{"compound": "AlInAsSb", "space_group": "#59", "method": "PBEsol+D3(BJ)", "computed Eg [eV]": 0.0}
{"compound": "TiSiC2", "space_group": "R3m", "system": "R3m order with 50% unlike pairs", "method": "HSE06", "computed Eg [eV]": 2.1}